First-principles data

| formula | symmetry | theory | result |
|---|---|---|---|
| BaCaFe4O8 | P-31m | r²SCAN+U | square root of the c-axis mean-square displacement (MSD) of O at 298 K 0.105 Å; root-mean-square displacement of oxygen perpendicular to the c axis at 298 K 0.104 Å |
| Cs3GaSe3 | P2_1/c | r²SCAN+rVV10 | root-mean-square displacement of selenium atoms along a at 298 K 0.158 Å; b-axis RMS displacement of Se at 298 K 0.165 Å; square root of the c-axis mean-square displacement (MSD) of Se at 298 K 0.153 Å |
| Fe2Se3 | C2/m | r²SCAN | root-mean-square displacement of iron atoms along a at 298 K 0.125 Å; b-axis RMS displacement of Fe at 298 K 0.125 Å; square root of the c-axis mean-square displacement (MSD) of Fe at 298 K 0.122 Å; root-mean-square displacement of selenium atoms along a at 298 K 0.113 Å; b-axis RMS displacement of Se at 298 K 0.094 Å; square root of the c-axis mean-square displacement (MSD) of Se at 298 K 0.107 Å |
| RuAsTe | P2_1/c | r²SCAN | root-mean-square displacement of ruthenium atoms along a at 298 K 0.056 Å; b-axis RMS displacement of Ru at 298 K 0.054 Å; square root of the c-axis mean-square displacement (MSD) of Ru at 298 K 0.054 Å; root-mean-square displacement of arsenic atoms along a at 298 K 0.066 Å; b-axis RMS displacement of As at 298 K 0.063 Å; square root of the c-axis mean-square displacement (MSD) of As at 298 K 0.066 Å |
| LiMnF4·H2O | Pnma | r²SCAN+U | root-mean-square displacement of lithium atoms along a at 298 K 0.115 Å; b-axis RMS displacement of Li at 298 K 0.138 Å; square root of the c-axis mean-square displacement (MSD) of Li at 298 K 0.141 Å; root-mean-square displacement of manganese atoms along a at 298 K 0.082 Å; b-axis RMS displacement of Mn at 298 K 0.079 Å; square root of the c-axis mean-square displacement (MSD) of Mn at 298 K 0.082 Å |
| TiTa2C3 | Immm | r²SCAN | root-mean-square displacement of carbon atoms along a at 298 K 0.056 Å; b-axis RMS displacement of C at 298 K 0.056 Å; square root of the c-axis mean-square displacement (MSD) of C at 298 K 0.056 Å |
| SnGeMoO6 | P42nm | r²SCAN | square root of the c-axis mean-square displacement (MSD) of O at 298 K 0.063 Å; root-mean-square displacement of oxygen perpendicular to the c axis at 298 K 0.074 Å |
| double perovskite La2FeCrO6 | P2_1/c | r²SCAN+U | root-mean-square displacement of lanthanum atoms along a at 298 K 0.070 Å; b-axis RMS displacement of La at 298 K 0.073 Å; square root of the c-axis mean-square displacement (MSD) of La at 298 K 0.069 Å; root-mean-square displacement of iron atoms along a at 298 K 0.062 Å; b-axis RMS displacement of Fe at 298 K 0.062 Å; square root of the c-axis mean-square displacement (MSD) of Fe at 298 K 0.061 Å |
| GeS2 | I-42d | r²SCAN | square root of the c-axis mean-square displacement (MSD) of Ge at 298 K 0.103 Å; root-mean-square displacement of germanium perpendicular to the c axis at 298 K 0.106 Å; square root of the c-axis mean-square displacement (MSD) of S at 298 K 0.133 Å; root-mean-square displacement of sulfur perpendicular to the c axis at 298 K 0.117 Å |
| CeNbO4 | C2/c | r²SCAN+U | root-mean-square displacement of oxygen atoms along a at 298 K 0.098 Å; b-axis RMS displacement of O at 298 K 0.096 Å; square root of the c-axis mean-square displacement (MSD) of O at 298 K 0.094 Å |
| Sr2AuP | P2_1/m | r²SCAN+rVV10 | root-mean-square displacement of phosphorus atoms along a at 298 K 0.110 Å; b-axis RMS displacement of P at 298 K 0.104 Å; square root of the c-axis mean-square displacement (MSD) of P at 298 K 0.104 Å |
| Cu2MnSiS4 | I-42m | r²SCAN | square root of the c-axis mean-square displacement (MSD) of S at 298 K 0.094 Å; root-mean-square displacement of sulfur perpendicular to the c axis at 298 K 0.094 Å |
| Ba7Ga(BO3)6 | R-3 | r²SCAN | square root of the c-axis mean-square displacement (MSD) of O at 298 K 0.103 Å; root-mean-square displacement of oxygen perpendicular to the c axis at 298 K 0.112 Å |
| K3Eu(PO4)2 | P21/m | r²SCAN | root-mean-square displacement of potassium atoms along a at 298 K 0.111 Å; b-axis RMS displacement of K at 298 K 0.129 Å; square root of the c-axis mean-square displacement (MSD) of K at 298 K 0.112 Å; root-mean-square displacement of europium atoms along a at 298 K 0.081 Å; b-axis RMS displacement of Eu at 298 K 0.085 Å; square root of the c-axis mean-square displacement (MSD) of Eu at 298 K 0.076 Å |
| ordered Sc0.25Al0.75N | Cm | r²SCAN | root-mean-square displacement of nitrogen atoms along a at 298 K 0.065 Å; b-axis RMS displacement of N at 298 K 0.064 Å; square root of the c-axis mean-square displacement (MSD) of N at 298 K 0.063 Å |
| CsNiI3 | P6_3/mmc | r²SCAN+U+rVV10 | square root of the c-axis mean-square displacement (MSD) of Cs at 298 K 0.210 Å; root-mean-square displacement of cesium perpendicular to the c axis at 298 K 0.174 Å; square root of the c-axis mean-square displacement (MSD) of Ni at 298 K 0.144 Å; root-mean-square displacement of nickel perpendicular to the c axis at 298 K 0.135 Å; square root of the c-axis mean-square displacement (MSD) of I at 298 K 0.157 Å; root-mean-square displacement of iodine perpendicular to the c axis at 298 K 0.145 Å |
| Sr6AlRu2O12 | C2/m | r²SCAN | root-mean-square displacement of strontium atoms along a at 298 K 0.082 Å; b-axis RMS displacement of Sr at 298 K 0.083 Å; square root of the c-axis mean-square displacement (MSD) of Sr at 298 K 0.069 Å; root-mean-square displacement of aluminum atoms along a at 298 K 0.061 Å; b-axis RMS displacement of Al at 298 K 0.061 Å; square root of the c-axis mean-square displacement (MSD) of Al at 298 K 0.067 Å |
| Sr2MnSn2O8 | C2/m | r²SCAN+U | root-mean-square displacement of tin atoms along a at 298 K 0.073 Å; b-axis RMS displacement of Sn at 298 K 0.058 Å; square root of the c-axis mean-square displacement (MSD) of Sn at 298 K 0.066 Å; root-mean-square displacement of oxygen atoms along a at 298 K 0.082 Å; b-axis RMS displacement of O at 298 K 0.079 Å; square root of the c-axis mean-square displacement (MSD) of O at 298 K 0.083 Å |
| Pr2O2(CN2) | P-3m1 | r²SCAN | square root of the c-axis mean-square displacement (MSD) of Pr at 298 K 0.076 Å; root-mean-square displacement of praseodymium perpendicular to the c axis at 298 K 0.073 Å; square root of the c-axis mean-square displacement (MSD) of C at 298 K 0.082 Å; root-mean-square displacement of carbon perpendicular to the c axis at 298 K 0.093 Å; square root of the c-axis mean-square displacement (MSD) of O at 298 K 0.089 Å; root-mean-square displacement of oxygen perpendicular to the c axis at 298 K 0.084 Å |
| orthorhombic ZnGeN2 | Pna21 | r²SCAN | root-mean-square displacement of nitrogen atoms along a at 298 K 0.064 Å; b-axis RMS displacement of N at 298 K 0.063 Å; square root of the c-axis mean-square displacement (MSD) of N at 298 K 0.063 Å |
| Cs2V4O9 | P42/m | r²SCAN+U | square root of the c-axis mean-square displacement (MSD) of Cs at 298 K 0.170 Å; root-mean-square displacement of cesium perpendicular to the c axis at 298 K 0.141 Å; square root of the c-axis mean-square displacement (MSD) of V at 298 K 0.111 Å; root-mean-square displacement of vanadium perpendicular to the c axis at 298 K 0.082 Å; square root of the c-axis mean-square displacement (MSD) of O at 298 K 0.136 Å; root-mean-square displacement of oxygen perpendicular to the c axis at 298 K 0.118 Å |
| Cs2UO4 | I4/mmm | r²SCAN | square root of the c-axis mean-square displacement (MSD) of Cs at 298 K 0.119 Å; root-mean-square displacement of cesium perpendicular to the c axis at 298 K 0.118 Å; square root of the c-axis mean-square displacement (MSD) of U at 298 K 0.089 Å; root-mean-square displacement of uranium perpendicular to the c axis at 298 K 0.064 Å; square root of the c-axis mean-square displacement (MSD) of O at 298 K 0.117 Å; root-mean-square displacement of oxygen perpendicular to the c axis at 298 K 0.113 Å |
| InSbO4 | P2_1/c | r²SCAN | root-mean-square displacement of indium atoms along a at 298 K 0.067 Å; b-axis RMS displacement of In at 298 K 0.069 Å; square root of the c-axis mean-square displacement (MSD) of In at 298 K 0.065 Å; root-mean-square displacement of antimony atoms along a at 298 K 0.053 Å; b-axis RMS displacement of Sb at 298 K 0.054 Å; square root of the c-axis mean-square displacement (MSD) of Sb at 298 K 0.052 Å |
| La2Ni2O5 | P42/m | r²SCAN+U | square root of the c-axis mean-square displacement (MSD) of La at 298 K 0.067 Å; root-mean-square displacement of lanthanum perpendicular to the c axis at 298 K 0.067 Å; square root of the c-axis mean-square displacement (MSD) of Ni at 298 K 0.058 Å; root-mean-square displacement of nickel perpendicular to the c axis at 298 K 0.066 Å; square root of the c-axis mean-square displacement (MSD) of O at 298 K 0.069 Å; root-mean-square displacement of oxygen perpendicular to the c axis at 298 K 0.079 Å |
| ZrSiTe4 | Cmc2_1 | r²SCAN+rVV10 | root-mean-square displacement of tellurium atoms along a at 298 K 0.101 Å; b-axis RMS displacement of Te at 298 K 0.109 Å; square root of the c-axis mean-square displacement (MSD) of Te at 298 K 0.101 Å |
| Y2Sn5 | Pmmn | r²SCAN | root-mean-square displacement of yttrium atoms along a at 298 K 0.086 Å; b-axis RMS displacement of Y at 298 K 0.083 Å; square root of the c-axis mean-square displacement (MSD) of Y at 298 K 0.087 Å; root-mean-square displacement of tin atoms along a at 298 K 0.093 Å; b-axis RMS displacement of Sn at 298 K 0.096 Å; square root of the c-axis mean-square displacement (MSD) of Sn at 298 K 0.104 Å |
| CaCuGeO4·H2O | P2_1/c | r²SCAN | root-mean-square displacement of hydrogen atoms along a at 298 K 0.139 Å; b-axis RMS displacement of H at 298 K 0.147 Å; square root of the c-axis mean-square displacement (MSD) of H at 298 K 0.154 Å |
| GdPd2Si2 | I4/mmm | r²SCAN | square root of the c-axis mean-square displacement (MSD) of Gd at 298 K 0.076 Å; root-mean-square displacement of gadolinium perpendicular to the c axis at 298 K 0.076 Å; square root of the c-axis mean-square displacement (MSD) of Pd at 298 K 0.081 Å; root-mean-square displacement of palladium perpendicular to the c axis at 298 K 0.079 Å; square root of the c-axis mean-square displacement (MSD) of Si at 298 K 0.075 Å; root-mean-square displacement of silicon perpendicular to the c axis at 298 K 0.078 Å |
| L10 MnPt | - | r²SCAN | square root of the c-axis mean-square displacement (MSD) of Mn at 298 K 0.064 Å; root-mean-square displacement of manganese perpendicular to the c axis at 298 K 0.069 Å; square root of the c-axis mean-square displacement (MSD) of Pt at 298 K 0.066 Å; root-mean-square displacement of platinum perpendicular to the c axis at 298 K 0.060 Å |
| stillwellite-type BaBAsO5 | - | r²SCAN | square root of the c-axis mean-square displacement (MSD) of Ba at 298 K 0.081 Å; root-mean-square displacement of barium perpendicular to the c axis at 298 K 0.095 Å; square root of the c-axis mean-square displacement (MSD) of B at 298 K 0.071 Å; root-mean-square displacement of boron perpendicular to the c axis at 298 K 0.086 Å; square root of the c-axis mean-square displacement (MSD) of As at 298 K 0.069 Å; root-mean-square displacement of arsenic perpendicular to the c axis at 298 K 0.085 Å |
| Ru2SbAs3 | Pm | r²SCAN | root-mean-square displacement of arsenic atoms along a at 298 K 0.059 Å; b-axis RMS displacement of As at 298 K 0.066 Å; square root of the c-axis mean-square displacement (MSD) of As at 298 K 0.061 Å |
| ZrFe4Al8 | I4/mmm | r²SCAN | square root of the c-axis mean-square displacement (MSD) of Zr at 298 K 0.067 Å; root-mean-square displacement of zirconium perpendicular to the c axis at 298 K 0.073 Å; square root of the c-axis mean-square displacement (MSD) of Fe at 298 K 0.060 Å; root-mean-square displacement of iron perpendicular to the c axis at 298 K 0.062 Å; square root of the c-axis mean-square displacement (MSD) of Al at 298 K 0.075 Å; root-mean-square displacement of aluminum perpendicular to the c axis at 298 K 0.072 Å |